Calculations on the [Ag(CN)₄]³⁻ trianion in the aqueous phase (tetrahedral, singlet, ligand bound by 4 C; ligand, in any protonation state: cyanide) with ωB97M-V/SMD//B3LYP-D4 with no outer waters yield a Wiberg bond index between Ag and the ligand C atom of 0.24.